Simulation summary

Task: estimate the rev-vdW-DF2//r²SCAN+rVV10 result for an inhibitor layer of 1-hexyne (bound by BuCCH + OH* → C6H9* + H2O) on amorphous HfO2 with 6.7 OH per nm² (1.19 nm² cell) (remark: r2SCAN+rVV10 missed its lab check on layers' densities and losses; one patch of a glass that a learned potential made).
Answer: ΔE_rxn per added molecule, 0 → 0.8 nm⁻² 0.45 eV, ΔE_rxn per added molecule, 0.8 → 1.7 nm⁻² 0.73 eV, ΔE_rxn per added molecule, 1.7 → 2.5 nm⁻² 0.66 eV, ΔE_rxn per added molecule, 2.5 → 3.3 nm⁻² 0.75 eV and ΔE_rxn per added molecule, 3.3 → 4.2 nm⁻² 0.99 eV

Task: estimate the r²SCAN+rVV10 on rev-vdW-DF2 geometries result for an ordered monolayer of the phosphonic acid C8H19O3P (R-PO(OH)2 → RPO3H* + ½ H2, R = octyl) on bare Cu(100) surface (remark: not checked against measurements; a small difference, which magnifies errors).
Answer: differential reaction energy per molecule from 3.94 to 4.51 molecules/nm² (negative = favorable) -3.9 eV

Q: What does optB88-vdW//r²SCAN+rVV10 give for an inhibitor layer of 1-hexyne (bound by BuCCH → C6H9* + ½ H2) on bare TiN(100) (1.78 nm² cell) (remark: r2SCAN+rVV10 missed its lab check on layers' densities and losses; its electronic state is in doubt; the full layer is unfavourable at 200 °C and 100 Pa)?
A: The ΔE_rxn per added molecule, 5 → 5.6 nm⁻² is -0.78 eV and the ΔE_rxn per added molecule, 5.6 → 6.2 nm⁻² is 0.10 eV.

Task: estimate the optB88-vdW//r²SCAN+rVV10 result for an inhibitor layer of 1,3-diisopropylimidazol-2-ylidene (bound by IiPr → IiPr*) on a-Al₂O₃ with an OH site density of 7.2 sites/nm² (1.11 nm² cell) (remark: r2SCAN+rVV10 missed its lab check on layers' densities and losses; one more molecule would fit; one patch of a glass that a learned potential made; the slab has a lower form).
Answer: ΔE_rxn per added molecule, 0 → 0.9 nm⁻² -2.22 eV and ΔE_rxn per added molecule, 0.9 → 1.8 nm⁻² -0.91 eV